When the reaction Ru(dmbd)(CO)3 → Ru(dmbd)(CO)2* + CO* (Ru(dmbd)(CO)3 = tricarbonyl(2,3-dimethylbutadiene)ruthenium) at a full inhibitor layer of ethanol (bound by EtOH → C2H5O* + ½ H2; 6.7 per nm²), less one molecule per cell, on clean TiN(100) (cell footprint 1.78 nm², gas pressure set to 10 Pa) is calculated with transition-state theory on optB88-vdW//r2SCAN+rVV10 (remark: not checked against measurements; its electronic state is in doubt; the product can fall back, so it assumes a further step that takes 1 s; with estimated vibrations), the log₁₀ of the net reaction rate per surface site (s⁻¹) at 150 °C, side reactions ignored is -18.5, the log₁₀ of the net reaction rate per surface site (s⁻¹) at 250 °C, side reactions ignored is -18.1 and the log₁₀ of the net reaction rate per surface site (s⁻¹) at 350 °C, side reactions ignored is -17.8.
When one Ni atom on free-standing graphene with a six-atom hole (one ring) whose 6 rim atoms are replaced by O is calculated with RPBE on r2SCAN+rVV10 geometries (remark: the same calculation in r2SCAN+rVV10 missed its lab check; the saddle is unconfirmed), the energy at the top of the pass-through barrier, relative to the atom far from the sheet is 0.20 eV and the relative energy of the pass-through transition state (zero: adatom on pristine sheet) is 0.96 eV.
We ran PBE0-D3(BJ) on the gas-phase reaction Rh(EtCp)(cod) → RhH(cod) + cyclo[C(CHCH3)CHCHCHCH] (cod: 1,5-cyclooctadiene) and found that its ν_imag of the transition state (magnitude) is 1144 cm^-1, its C–H distance in the transition state, breaking bond is 1.788 Å, its Rh–C distance in the transition state, breaking bond is 2.146 Å and its Rh-H bond length in the transition state (forming bond) is 1.847 Å.
When the reactant complex of the gas-phase reaction Hf(N(CH3)2)4 + SiH(NH2)3 → HfH(N(CH3)2)3 + Si(NH2)3(N(CH3)2) (singlet; second reactant: a molecular model of a hydride on nitride; surface modeled: silicon nitride) is calculated with r2SCAN-D4//ωB97X-D3(BJ) (remark: not checked against measurements), the 298 K enthalpy referenced to the isolated reactants is -81.4 kJ/mol.
When aqueous-phase Ge–H bond breaking induced by HF₂⁻ in the GeH(SiH₃)(OH)–H cluster representing SiGe (extra explicit waters: 3, etchant: 1 M, mechanism: associative) is calculated with ωB97M-V/SMD//B3LYP-D4 (remark: this method missed its lab check), the complexation free energy at 25 °C (reactant complex minus separated reactants) is 21.4 kJ/mol, the G(TS1) − ΣG(isolated reactants) at 25 °C (Ge–F bond formation and 2 H transfers) is 46.7 kJ/mol, the relative Gibbs energy of the intermediate adduct (25 °C, separated reactants taken as zero) is 33.3 kJ/mol, the free energy of the second transition state (Ge–H bond breaking and hydrogen transfer) with respect to the isolated reactants at 25 °C is 115.3 kJ/mol and the product-complex free energy at 25 °C, referenced to the free reactants is -10.9 kJ/mol.
When an I atom (bonded to 4 F, and to Cu of the surface) of intact adsorbed IF5 on bare Cu(111) slab (adsorbed at a surface density of 1.14 × 10¹⁴ per cm²) is calculated with r2SCAN on r2SCAN+rVV10 geometries (remark: partly dissociated, with a bond stretched by over 18%), the ground-state q_Bader(I) is 1.88 e, the Bader charge on core-ionised I, counting the hole's positive charge is 1.54 e and the change in adsorbate Bader electron population from the ground state to the core-hole state (overestimates electron transfer) is 1.05.
When the reaction N-H* + SiH(NMe2)3 → N-SiH(NMe2)2* + HNMe2 (first ligand exchange) on AlN(101̄0) with NH₂ on every surface Al and H on every surface N, one per atom (0.93 nm² simulation cell) is calculated with HSE06-D3(BJ)//r2SCAN+rVV10 (remark: not checked against measurements), the adsorption energy before reaction, E(adsorbed) − E(separated) is -0.74 eV and the reaction energy ΔE, separated reactants → separated products, at the most favorable site found is -0.60 eV.
We ran DFT-PBEsol on Bi_2 on H-terminated Si(100)-(2×1), one H per dimer atom (most stable configuration found, no reaction with the surface) (remark: the same calculation in r2SCAN+rVV10 missed its lab check) and found that its binding energy per atom relative to free atoms (positive = bound) is 1.66 eV.
We ran r2SCAN on r2SCAN+rVV10 geometries on a C atom (bonded to 3 H and S) of intact adsorbed MeSH on hydroxylated m-HfO₂(1̄11) slab with 2.3 singly coordinated and 2.3 bridge-bonded OH groups per nm² of surface (adsorbed at a surface density of 0.76 × 10¹⁴ per cm²) and found that its ground-state q_Bader(C) is -0.10 e, its Bader charge on core-ionised C, counting the hole's positive charge is -1.14 e and its change in adsorbate Bader electron population from the ground state to the core-hole state (overestimates electron transfer) is 0.15.
We ran DFT-r2SCAN on an O atom (bonded to 3 In and 1 Zn; 3.12 Å from the defect) at an O vacancy holding one H (charge -1; as H on metal; the missing O was bonded to 3 In and 1 Zn; nearest metals Zn at 1.9 Å, In at 2.2 Å, In at 2.2 Å, In at 2.8 Å and Zn at 3.5 Å) in amorphous In-Ga-Zn-O (In:Ga:Zn = 2:1:1) (remark: not checked against measurements; a learned potential made the glass; it may ionize in a larger cell; metals trap two of the electrons, and in HSE06 such forms are almost never as stable as charge +1; without the cell's charged background, about 0.2 eV higher per unit of positive charge; with the core hole its sign may differ) and found that its initial-state O 1s core-level binding energy shift relative to the O average in the defect-free film is 0.08 eV and its defect-induced initial-state shift in the O 1s binding energy of the same atom is 0.13 eV.
We ran DFT-r2SCAN on an O vacancy holding one H in amorphous Ga2O3 (mean over sites) (remark: a learned potential made the glass; not checked against measurements) and found that its reaction energy per H for filling the vacancy from H₂ gas (negative = favorable), charge state 0 when empty and +1 when filled, Fermi level at the CBM is -0.06 eV and its reaction energy per H for filling the vacancy from H₂ gas (negative = favorable), charge state +2 when empty and +1 when filled, Fermi level at the CBM is -1.06 eV.
We ran PBEsol ΔSCF on r2SCAN+rVV10 geometries on a Hf atom (bonded to 4 N, and to 2 O of the surface) of intact adsorbed Hf(NMe2)4 on Mo(110) slab with a p(2×1) array of O adatoms in threefold-coordinated hollows (½ monolayer) (adsorbed at a surface density of 0.89 × 10¹⁴ per cm²) (remark: not checked against measurements; partly dissociated, with a bond stretched by over 18%; at best metastable, as a reacted form is lower; less sure for a transition metal in a compound) and found that its core-level Hf 4f7/2 binding-energy shift (relative to Hf bonded to 4 N in gaseous Hf(NMe2)4, after adding the adsorbate-free surface's work function) is 0.81 eV.
We ran r2SCAN-D4//ωB97X-D3(BJ) on the gas-phase dissociative ionization e⁻ + B(SiMe3)Cl2 → BCl2 + SiMe3⁺ + 2 e⁻ (remark: not checked against measurements) and found that its thermochemical threshold at 0 K is 9.81 eV.
We ran DFT-HSE06 on a Fe-for-Al substitution in sapphire (alumina) and found that its shortest Fe–O separation, defect charge -1 is 1.94 Å, its Fe dopant offset from the lattice site at q = -1 is 0.12 Å, its shortest Fe–O separation, defect charge -2 is 2.01 Å and its Fe dopant offset from the lattice site at q = -2 is 0.23 Å.
When V_Al-V_Sc divacancy in Al₂Sc (space group Fd3̄m) is calculated with DFT-r2SCAN (remark: this method missed its lab check on diffusion in compounds), the activation energy for migration is 0.85 eV and the Q (formation plus migration), stoichiometric crystal at 300 °C is 4.23 eV.
When the reaction B-O-H* + Hf(NMe2)4 → B-O-Hf(NMe2)3* + HNMe2 (next cycle's ligand exchange; following O-H* + BCl3 → O-BCl2* + HCl and then O-BCl2* + H2O → O-BCl(OH)* + HCl and then O-BCl(OH)* + H2O → O-B(OH)2* + HCl; the grafted B is bonded to one O of the surface) on low-cristobalite SiO₂(101) with 4.9 single silanol groups per square nanometre (1.63 nm² simulation cell) is calculated with HSE06-D3(BJ)//r2SCAN+rVV10 (remark: r2SCAN+rVV10 missed its lab check on barriers; a lower path may exist), the activation energy from the adsorbed state is 0.56 eV, the E_TS relative to separated reactants is -1.28 eV, the reverse barrier height with respect to the products in their adsorbed state is 1.43 eV and the overall energy barrier including desorption (largest rise from any state to a later one) is 1.61 eV.
We ran PBEsol on rescaled r2SCAN geometries on one hydrogen atom introduced into the amorphous Ni₅₀Zr₅₀ structure (average over simulation cells, lowest-energy site half occupied, in equilibrium with H₂ treated as an ideal gas) (remark: the same calculation in r2SCAN missed its lab check on diffusion barriers; the glass itself settled at a site, which makes this unsure; a learned potential made the glass) and found that its common logarithm of the gas pressure p (bar) at 25 °C is -24.4, its common logarithm of the gas pressure p (bar) at 100 °C is -18.1 and its common logarithm of the gas pressure p (bar) at 400 °C is -6.9.
When the gas-phase ion-pair formation e⁻ + ReOCl → ReO⁺ + Cl⁻ + e⁻ is calculated with B2GP-PLYP-D3(BJ)//ωB97X-D3(BJ) (remark: not checked against measurements; a ground state's spin is unsure), the thermochemical threshold at 0 K is 10.07 eV.
We ran DFT-PBEsol on perovskite KTaO3 ((001) film at -3% biaxial strain, space group P4mm, pseudocubic axes a ≤ b) (remark: not checked against measurements; functionals give different space groups) and found that its mean Ta polar displacement ⟨u_a⟩ is 0.000 Å, its polar displacement parallel to b averaged over tantalum sites is 0.000 Å and its average c-axis polar displacement of tantalum atoms is 0.198 Å.
When wurtzite GaN with Mg on 25% of the cation sites and W on 8.33% of the cation sites (stress-free, one quasi-random Ga32Mg12W4N48 cell) is calculated with r2SCAN+rVV10, the (Z*_11 + Z*_22)/2 of Ga, mean, with axis 3 along c is 2.71 e, the average Born effective charge of Ga along the c axis is 2.83 e, the (Z*_11 + Z*_22)/2 of W, mean, with axis 3 along c is 3.31 e, the average Born effective charge of W along the c axis is 4.02 e, the (Z*_11 + Z*_22)/2 of Mg, mean, with axis 3 along c is 1.92 e and the average Born effective charge of Mg along the c axis is 2.05 e.
When a free-standing wire, 2.1 nm across and running along [111], of aluminum (Al) (space group Fm3̄m) (151 atoms per unit cell) is calculated with DFT-r2SCAN (remark: not checked against measurements), the formation energy per atom relative to the parent bulk crystal at 0 K is 0.216 eV atom⁻¹ and the excess energy normalized by the nominal surface area at 0 K is 1.15 J/m².
When the gas-phase dissociative ionization e⁻ + ZnEt(NEt2) → Zn(NEt2) + C2H5⁺ + 2 e⁻ is calculated with r2SCAN-D4//ωB97X-D3(BJ) (remark: not checked against measurements), the thermochemical threshold at 0 K is 11.07 eV.
When interstitial Cr in MgO (space group Fm-3m) (in the growth that favours it most, with chemical potentials relative to the elements of 0 eV for Cr) is calculated with r2SCAN with HSE06 band edges (remark: a lower state may be missing; an unsure finite-size correction; not checked against measurements), the formation energy (charge +4, Fermi level at VBM) is -0.48 eV and the formation energy (charge +3, Fermi level at VBM) is -1.19 eV.
We ran optB88-vdW//rev-vdW-DF2 on CH₃CH₂I(ads) → C₂H₅(ads) + I(ads) on the Ru(0001) surface (remark: the same calculation in rev-vdW-DF2 missed its lab check; further bonds break past the saddle) and found that its activation barrier relative to the adsorbed reactant is 0.11 eV and its transition-state level on the energy profile, with the gas-phase reactant as zero is -1.28 eV.
We ran ωB97M-V//ωB97X-D3(BJ) on the gas-phase dissociation n-C3F7I → CF2ICF2 + CF3 (parent molecule: heptafluoro-1-iodopropane) (remark: not checked against measurements) and found that its dissociation energy at 0 K is 3.91 eV.
When the gas-phase dissociation ZnH(tBu)⁻ → Zn(tBu)⁻ + H is calculated with ωB97M-V//ωB97X-D3(BJ) (remark: not checked against measurements; the ion is at best metastable), the ΔE_diss(0 K) is 2.01 eV.
We ran rev-vdW-DF2 on Al(N(CH3)2)3 adsorbed on Al-terminated RuAl(100) and found that its adsorption-induced change in zero-point energy is 0.04 eV, its net QTAIM charge on the adsorbate is -0.51 e, its ΔΦ (after minus before adsorption) at one adsorbate per 1.61 nm² is -0.25 eV and its highest-frequency harmonic mode of the adsorbate is 3007 cm^-1.
When the gas-phase reaction Ti(NMe2)3(OEt) → Ti(NMe2)2(OEt) + NMe2 is calculated with CCSD(T)//PBE0-D3(BJ) (remark: not checked against measurements), the ΔH_diss(298 K) of the bond is 340.3 kJ/mol.
We ran DFT-r2SCAN on the jump of one host Mo atom into a neighboring Mo vacancy in Mo5Si3 (space group I4/mcm) (3.02 Å jump with fractional vector 0.28, 0.08, 0.25, from the 16k Mo site to the 4b Mo site) (remark: not checked against measurements) and found that its saddle-point energy relative to the initial state is 3.80 eV and its saddle-point energy relative to the final state of the forward jump is 3.07 eV.
We ran r2SCAN+rVV10 on the reaction Si-Si + H2O → Si-OH + H-Si of one molecule with one Si-Si bond in hydrogenated amorphous silicon carbide (SiC:H) with 42% H (modelled as Si40C44H60) (at one 2.4 Å bond picked as typical, with the attacked Si bonded to 1 H, 1 C and 2 Si, and the leaving Si to 3 C and 1 Si at angles of 89°, 111° and 119° to the bond, in the product) (remark: the glass is a bond-switching model) and found that its distance between the attacked and leaving Si atoms is 3.42 Å, its Si···O separation of the attacked centre and the guest molecule's O is 1.66 Å, its separation of the migrating hydrogen from the molecule-derived oxygen is 2.31 Å and its Si(leaving)–H(transferred) distance is 1.49 Å.
When ZrO₂ (Pca2₁) ((001) film with ε_xx = ε_yy = +2% in the film plane, monodomain, index 1 for the long axis, index 3 for the polarization direction relative to fluorite) is calculated with r2SCAN+rVV10 (remark: not checked against measurements), the d33,eff of a clamped film along the film normal is -6.64 pm/V.
We ran DFT-r2SCAN on an O atom (bonded to 1 In, 2 Ga and 1 Zn; 3.23 Å from the defect) at interstitial H (charge +1; as a hydroxyl; nearest metals Ga at 2.6 Å, In at 2.6 Å, Ga at 2.7 Å, In at 2.8 Å and In at 3.0 Å) in amorphous In-Ga-Zn oxide (In:Ga:Zn = 2:3:1) (remark: not checked against measurements; a learned potential made the glass; without the cell's charged background, about 0.2 eV higher per unit of positive charge; with the core hole its sign may differ) and found that its initial-state O 1s core-level binding energy shift relative to the O average in the defect-free film is 0.22 eV and its defect-induced initial-state shift in the O 1s binding energy of the same atom is 0.16 eV.